First-principles data

According to DFT-r2SCAN, tetragonal CuBS2 (space group I-42d, no. 122) has an average volume per atom of 14.1 Å3/atom.

At the r²SCAN+rVV10 level, rhombohedral ordered Sc0.5In0.5N (space group R-3m, no. 166) shows a ρ of 6.54 g cm⁻³, a signed distance to the hull of all other phases (positive above) of 101 meV atom⁻¹ and a cohesive energy (E_coh) of 5.21 eV/atom.

At the r²SCAN+rVV10 level, trigonal TiNb2 (space group P-3m1, no. 164) shows a ρ of 7.37 g cm⁻³, a signed distance to the hull of all other phases (positive above) of 23 meV atom⁻¹, a cohesive energy (E_coh) of 6.13 eV/atom and a DOS(E_F) of 1.29 per eV per atom.

According to DFT-r2SCAN, tetragonal ScAg4 (space group I4/m, no. 87) has a G of 39 GPa and an elastic modulus (E) of 105 GPa.

According to r²SCAN+rVV10, monoclinic HfTaONSe2 (space group P21, no. 4) has a net spin moment of 0.00 Bohr magnetons per atom.

According to DFT-r2SCAN, the (212) surface of RhGa3 (space group P42/mnm) has a γ_surf of 1.01 J/m².

At the DFT-r2SCAN level, the (10-14) surface of NaErO2 (space group R-3m) (remark: 4f levels left out) shows an ionization potential (IP) of 4.67 eV.

At the DFT-r2SCAN level, rhombohedral ScZr2 (space group R-3m, no. 166) shows an average volume per atom of 23.9 Å3/atom.

According to r²SCAN+rVV10, the (100) surface of chalcopyrite CdGeAs2 has a γ_surf of 0.80 J/m².

At the DFT-r2SCAN level, the (10-11) surface of hexagonal ScBe2 (space group P6/mmm, no. 191) shows a γ_surf of 1.36 J/m².

At the rev-vdW-DF2 level, monoclinic TlBiO2 (space group P2/c, no. 13) shows a formation energy per atom of -1.04 eV/atom.

At the DFT-r2SCAN level, Be2SeS (space group P-4m2) shows a ρ of 3.40 g cm⁻³, a signed distance to the hull of all other phases (positive above) of 16 meV atom⁻¹ and a cohesive energy (E_coh) of 4.33 eV/atom.

At the DFT-HSE06 level, Na2MgSiS4 (space group I-42m) shows a calculated smallest direct gap of 4.54 eV.

According to r²SCAN+rVV10, the (30-2) surface of monoclinic Sr3Ge2N2 (space group P21/m, no. 11) has a γ_surf of 0.90 J/m².

According to r²SCAN+U, triclinic Al6W3O16 (space group P-1, no. 2) has an average volume per atom of 10.2 Å3/atom.

When Zn3(PO4)2 (phase not stated) is measured, the formation enthalpy is -2892 kJ/mol (298 K). According to DFT-PBEsol, alpha-Zn3(PO4)2 (space group C2/c, no. 15) has a formation energy per atom of -1.99 eV/atom.